Computed values

DFT-PBEsol predicts that In4Sb3N (P-43m) has a B_0 of 54 GPa. As measured, TaC (Fm-3m) at ambient pressure has a bulk modulus of 330 GPa. PET-OMAD-S (machine-learned potential) gives rock-salt tantalum carbide (at 7.5 GPa) a B_0 of 336 GPa. DFT-PBEsol gives RuNiSi2 (P4/mmm) a B_0 of 237 GPa. PET-OMAD-S (machine-learned potential) gives GaBP2 (P-4m2) a B_0 of 115 GPa. DFT-r2SCAN gives Al3Ag (P4/mmm) (on the lattice of Ru3Ag) a B_0 of 163 GPa. As measured, Ag (Fm-3m) has a bulk modulus of 100.7 GPa (300 K). DFT-PBEsol gives hexagonal close-packed silver a B_0 of 119 GPa. DFT-PBEsol gives ordered Si0.5Ge0.25Sn0.25 (Pmm2) (+1.5% biaxial strain in the (001) plane) a B_0 of 65 GPa. DFT-PBEsol gives Heusler NbRu2Al a B_0 of 251 GPa. DFT-PBEsol gives IrSn2 (Fm-3m) a B_0 of 129 GPa. DFT-PBEsol gives TaW2 (Fmmm) a B_0 of 284 GPa. DFT-r2SCAN gives MoTaW2 (P4/mmm) a B_0 of 279 GPa. PET-OMAD-S (machine-learned potential) predicts that WSiN2 (P3m1) has a B_0 of 273 GPa. DFT-PBEsol predicts that BaCu2Se2 (I4/mmm) has a B_0 of 65 GPa. PET-OMAD-S (machine-learned potential) gives sodium yttrium sulfide (R-3m) (at 1 GPa) a B_0 of 55 GPa. PET-OMAD-S (machine-learned potential) predicts that SrSn3Te4 (Pm-3m) has a B_0 of 42 GPa. Experimentally, Au (Fm-3m) has a bulk modulus of 171.7 GPa (cubic, 298 K, adiabatic). DFT-PBEsol predicts that Au (Fm-3m) has a B_0 of 174 GPa.